DFT results

zinc-blende GaAs (space group F-43m), Zn on Ga's site, in its lowest form at each charge; DFT-r2SCAN; isotropic elastic dipole in charge state -1 with the Fermi level at the VBM (positive for lattice expansion) -0.6 eV
bcc Nb, tantalum on a lattice site; DFT-PBEsol (remark: a doubtful electronic state; this method missed its lab check); triply degenerate eigenvalue of the elastic dipole tensor (> 0 for dilatation of the crystal) 0.2 eV
zinc-blende ZnS, zinc-site lead, in its lowest form at each charge; DD-r2SCAN (remark: not checked against measurements); isotropic elastic dipole in charge state 0 (positive for lattice expansion) 12.0 eV
zinc-blende InP (space group F-43m), Rh on In's site, in its lowest form at each charge; DD-r2SCAN; isotropic elastic dipole in charge state -1 with the Fermi level at the VBM (positive for lattice expansion) -6.2 eV
zinc-blende GaP, chromium interstitial, in the lowest form on its migration path; DFT-PBEsol (remark: not checked against measurements); isotropic elastic dipole in charge state +1 with the Fermi level at the VBM (positive for lattice expansion) 5.6 eV
MgO (space group Fm-3m, No. 225), magnesium-site vanadium, in its lowest form at each charge; DFT-HSE06 (remark: the supercell may bias an open shell's anisotropy; not checked against measurements); isotropic elastic dipole in charge state +1 with the Fermi level at the VBM (positive for lattice expansion) 0.3 eV
α-CaF2, hafnium interstitial, in the lowest form on its migration path; DFT-HSE06 (remark: a rival form or path lies close; the supercell may bias an open shell's anisotropy; not checked against measurements); isotropic elastic dipole in charge state +2 with the Fermi level at the VBM (positive for lattice expansion) 12.2 eV
rock-salt ZrN (space group Fm-3m), Nb on Zr's site; DFT-PBEsol (remark: not checked against measurements); triply degenerate eigenvalue of the elastic dipole tensor (> 0 for dilatation of the crystal) -4.6 eV
c-BAs, boron-site vanadium, in its lowest form at each charge; DFT-HSE06 (remark: not checked against measurements); isotropic elastic dipole in charge state 0 (positive for lattice expansion) 16.3 eV
diamond-cubic Ge, gallium–nitrogen complex (Ga_Ge–N_Ge), in its lowest form at each charge; DFT-r2SCAN; isotropic elastic dipole in charge state 0 (positive for lattice expansion) -11.5 eV
rock-salt TaC (space group Fm-3m, No. 225), boron–vacancy complex (B_C–V_C), in the lowest form on its migration path; DFT-PBEsol (remark: a rival form or path lies close; not checked against measurements); triply degenerate eigenvalue of the elastic dipole tensor (> 0 for dilatation of the crystal) 0.3 eV